DFT results

Task: estimate the r2SCAN+rVV10 result for Si(nPr)Cl3 adsorbed on β-Si3N4(0001) with 6.0 F and 6.0 NH per nm² (coverage 0.67 per nm², intact).
Answer: minimum nonbonded Cl(ads)···H(surf) distance 2.71 angstrom and largest change in d(Si–Cl) from the free to the adsorbed molecule 0.016 angstrom

Task: estimate the r2SCAN+rVV10 result for SiMeCl3 adsorbed on Si0.5Ge0.5(100)-(2×1), with one H on each dimer atom (not dissociated, surface concentration 0.82E14 cm-2) (remark: one random arrangement of the alloy).
Answer: minimum nonbonded Cl(ads)···H(surf) distance 2.97 angstrom, largest change in d(Si–Cl) from the free to the adsorbed molecule 0.006 angstrom, largest change in d(Si–C) from the free to the adsorbed molecule -0.001 angstrom and largest change in d(C–H) from the free to the adsorbed molecule 0.000 angstrom

Q: What does r2SCAN+rVV10 give for SiHCl3 on Si(111) terminated by one H atom per surface Si atom (not dissociated, surface concentration 0.87E14 cm-2)?
A: The minimum nonbonded Cl(ads)···H(surf) distance is 3.13 angstrom, the largest change in d(Si–Cl) from the free to the adsorbed molecule is 0.001 angstrom and the largest change in d(Si–H) from the free to the adsorbed molecule is 0.000 angstrom.

Task: estimate the r2SCAN+rVV10 result for SiCl4 adsorbed on H-terminated diamond(111) (one H per surface C) (not dissociated, surface concentration 1.14E14 cm-2).
Answer: minimum nonbonded Cl(ads)···H(surf) distance 2.91 angstrom and largest change in d(Si–Cl) from the free to the adsorbed molecule 0.001 angstrom